{"compound": "As₂Pd₂Sr", "space_group": "I4/mmm", "system": "(114) surface", "method": "r²SCAN", "workfunction [eV]": 4.1}